{"compound": "NaMoP2O7", "space_group": "P21/c", "method": "r2SCAN+U shifted to the HSE06 gap", "n(0)": 1.73, "high-frequency dielectric constant": 2.98, "RI at 589 nm": 1.75, "double refraction at long wavelengths": 0.033, "double refraction for 589 nm light": 0.037, "νd": 43}
{"compound": "Ga1 In1 Te3", "space_group": "Cc", "method": "r2SCAN+rVV10", "average QTAIM atomic volume of In [Å3]": 24.4, "average QTAIM atomic volume of Ga [Å3]": 18.3, "average QTAIM atomic volume of Te [Å3]": 41.7}
{"compound": "Ba1 F6 Mn1 Zn1", "space_group": "P312", "method": "r2SCAN+U", "conduction-band effective mass parallel to the ab plane [m_0]": 0.53, "c-axis electron effective mass [m_0]": 0.57}
{"compound": "CH3N4NaO2", "space_group": "P21/c", "method": "r2SCAN+rVV10", "E_form [eV atom⁻¹]": -0.61}